First-principles data

gaseous GaCl(OEt), name: chloro(ethoxo)gallium
functional: ωB97M-V//ωB97X-D3(BJ)
Ga 4s share of the orbital emptied by vertical ionization: 38 %
O 2p share of the orbital emptied by vertical ionization: 18 %
Cl 3p share of the orbital emptied by vertical ionization: 17 %
Ga 4p share of the orbital emptied by vertical ionization: 16 %
share of the orbital emptied by vertical ionization that lies outside the free atoms' occupied shells: 7 %
root-mean-square radius of the orbital emptied by vertical ionization: 1.9 Å

Si-terminated tetragonal MoSi2(112) surface with one Si atom at 2.5 Å depth replaced by N
functional: rev-vdW-DF2
remark: metastable, as a structure with a displaced host atom lies lower
height of N above the clean surface's top atoms: -2.80 Å
displacement of N from the lattice site: 0.63 Å
distance from N to the nearest Si: 1.83 Å
distance from N to the nearest Mo: 2.21 Å
Bader charge of N: -1.64 e
largest displacement of a host atom: 1.12 Å